DFT results

Within r2SCAN meta-GGA, ZrAl2 (zirconium dialuminide) (P6/mmm, hexagonal) is found to have a wavenumber of the lowest-lying optical phonon at the Brillouin zone centre (negative if imaginary) of 152.9 1/cm.
ZrGeO4 (zirconium germanate) (Cmmm, orthorhombic) ((001) in-plane biaxial strain of -1.5%) was studied in r2SCAN meta-GGA, where its wavenumber of the lowest-lying optical phonon at the Brillouin zone centre (negative if imaginary) equals 110.8 1/cm, its average high-frequency dielectric constant equals 4.471 and its n_avg (long-wavelength limit, mean over directions) equals 2.115.
Within PET-OMat-S+D3(BJ) (machine-learned potential), CGe2Si5 (I-42m, tetragonal) (+0.75% [110]/[001] shear strain) is found to have a wavenumber of the lowest-lying optical phonon at the Brillouin zone centre (negative if imaginary) of 141.4 1/cm.
orthorhombic vanadium pentoxide (Pmmn, orthorhombic) (+4.5% [010] uniaxial strain, lateral dimensions fixed) was studied in r2SCAN meta-GGA, where its wavenumber of the lowest-lying optical phonon at the Brillouin zone centre (negative if imaginary) equals 73.06 1/cm.
Within PET-OMat-S (machine-learned potential), SrCuIrGe2 (I-4m2) is found to have a wavenumber of the lowest-lying optical phonon at the Brillouin zone centre (negative if imaginary) of 60.31 1/cm.
Cu3BaO4 (Cmmm, orthorhombic) (+4.5% uniaxial strain parallel to [001]) was studied in DFT (PBEsol) (remark: doubtful), where its wavenumber of the lowest-lying optical phonon at the Brillouin zone centre (negative if imaginary) equals 93.55 1/cm.
Mo2CaO5 (Pmmn, orthorhombic) (using the CaV2O5 cell parameters) was studied in PET-OMat-S (machine-learned potential), where its wavenumber of the lowest-lying optical phonon at the Brillouin zone centre (negative if imaginary) equals 47.08 1/cm.
SrNb2O6 (strontium metaniobate) (C2/m, monoclinic) was studied in DFT (PBEsol), where its wavenumber of the lowest-lying optical phonon at the Brillouin zone centre (negative if imaginary) equals 107.6 1/cm, its average high-frequency dielectric constant equals 4.170, its average lattice thermal conductivity at 300 K equals 5.469 W/m·K, its average κL at 300 K (isotopically pure) equals 5.477 W/m·K and its n_avg (long-wavelength limit, mean over directions) equals 2.042.
ScCsS2 (P63/mmc, hexagonal) (-1.5% uniaxial strain parallel to [1-100]) was studied in MACE-MPA-0+D3(BJ) (machine-learned potential), where its wavenumber of the lowest-lying optical phonon at the Brillouin zone centre (negative if imaginary) equals 52.53 1/cm.
GaBaAs (P3m1, trigonal) was studied in DFT-LDA, where its wavenumber of the lowest-lying optical phonon at the Brillouin zone centre (negative if imaginary) equals 112.6 1/cm.
ZrRu3C (Pm-3m) was studied in SOGGA, where its wavenumber of the lowest-lying optical phonon at the Brillouin zone centre (negative if imaginary) equals 168.6 1/cm.
Within r2SCAN meta-GGA, PtRb2Se2 (Immm, orthorhombic) ((100) in-plane biaxial strain of +1.2%) is found to have a wavenumber of the lowest-lying optical phonon at the Brillouin zone centre (negative if imaginary) of 51.44 1/cm, an average high-frequency dielectric constant of 5.292 and a n_avg (long-wavelength limit, mean over directions) of 2.300.
Within HSE06 hybrid DFT, HgPb3S3Se (Pmmm) is found to have a wavenumber of the lowest-lying optical phonon at the Brillouin zone centre (negative if imaginary) of -64.28 1/cm.
Within rev-vdW-DF2, L12 TaIr3 (Pm-3m) is found to have a wavenumber of the lowest-lying optical phonon at the Brillouin zone centre (negative if imaginary) of 125.0 1/cm.
Within PET-OMAD-S (machine-learned potential), Al4NP2Bi (Pmm2, orthorhombic) (using the Ga4NP2Bi cell parameters) is found to have a wavenumber of the lowest-lying optical phonon at the Brillouin zone centre (negative if imaginary) of 59.75 1/cm.
AuTa (P4/nmm, tetragonal) (-2.4% uniaxial strain parallel to [100]) was studied in r2SCAN meta-GGA, where its wavenumber of the lowest-lying optical phonon at the Brillouin zone centre (negative if imaginary) equals 44.75 1/cm.
IrCrTe (Cmcm, orthorhombic) was studied in HSE06+D3(BJ), where its wavenumber of the lowest-lying optical phonon at the Brillouin zone centre (negative if imaginary) equals 87.05 1/cm.
Within SevenNet-l3i5 (machine-learned potential), Ta3W2Ni (P4/mmm) is found to have a wavenumber of the lowest-lying optical phonon at the Brillouin zone centre (negative if imaginary) of 67.63 1/cm.
Within PET-MAD-S 1.6 (machine-learned potential), Ga2AlPBi2 (I-4m2) is found to have a wavenumber of the lowest-lying optical phonon at the Brillouin zone centre (negative if imaginary) of 44.50 1/cm.
SnAlLa2 (Amm2, orthorhombic) was studied in HSE06 hybrid DFT, where its wavenumber of the lowest-lying optical phonon at the Brillouin zone centre (negative if imaginary) equals 90.38 1/cm.
Within r2SCAN+rVV10, 4H-tin diselenide (P63mc, hexagonal) is found to have a wavenumber of the lowest-lying optical phonon at the Brillouin zone centre (negative if imaginary) of 22.86 1/cm.
Within DFT (PBEsol), Ra2NaO6Br (Fm-3m, cubic) (using the NaRa2O6I cell parameters) is found to have a wavenumber of the lowest-lying optical phonon at the Brillouin zone centre (negative if imaginary) of 82.23 1/cm and a ne − no of 0.000.
Al4AsSe3 (I4/mmm, tetragonal) (using the Al4AsS3 cell parameters) was studied in r2SCAN meta-GGA, where its wavenumber of the lowest-lying optical phonon at the Brillouin zone centre (negative if imaginary) equals 94.36 1/cm.
NiZnSb2 (P-3m1, trigonal) was studied in SevenNet-0 (machine-learned potential), where its wavenumber of the lowest-lying optical phonon at the Brillouin zone centre (negative if imaginary) equals -30.70 1/cm.